Computed values

- tellurium dioxide (TeO₂) in P3₁21: r²SCAN+rVV10 formation energy per atom -1.11 eV per atom [measured: TeO2 (P41212): formation enthalpy -77.3 kcal/mol (298 K)]
- CsCuMgTe2 in P3m1: r²SCAN+rVV10 formation energy per atom -0.82 eV per atom
- SrBi2O3(TeO3) in Cmc21: r²SCAN formation energy per atom -1.67 eV per atom
- copper(I) chloride (CuCl) in I4/m: r²SCAN+rVV10 formation energy per atom -0.51 eV per atom [measured: CuCl (F-43m): formation enthalpy -137.2 kJ/mol]
- LuPd₂B₂C in I4/mmm: r²SCAN formation energy per atom -0.48 eV per atom
- BaCuF₄ in Cmc2₁: r²SCAN+rVV10 formation energy per atom -3.08 eV per atom
- Ca2Ni(CN2)N in Pmmm: r²SCAN+rVV10 formation energy per atom -0.84 eV per atom
- Pr₂PtSi₃ in P6/mmm: r²SCAN+rVV10 formation energy per atom -1.08 eV per atom
- LaRh₄Be₆ in P-6m2: r²SCAN formation energy per atom -0.31 eV per atom
- Rb₂GeBr₂Cl₂ in Fmm2: r²SCAN+rVV10 formation energy per atom -1.59 eV per atom
- LiCa₄Rh₃H₁₂ in Im-3m: r²SCAN formation energy per atom -0.63 eV per atom
- BaCaCdSb2 in Cmc21: r²SCAN+rVV10 formation energy per atom -1.07 eV per atom
- AgAu3Se2 in R-3m: r²SCAN+rVV10 formation energy per atom 0.02 eV per atom
- Ti₃Ag₃O in P4/mmm: r²SCAN formation energy per atom -0.82 eV per atom
- LiSi₇S in P-3m1: r²SCAN+rVV10 formation energy per atom -0.30 eV per atom
- LiTlTe in Pnma: r²SCAN+rVV10 formation energy per atom -0.74 eV per atom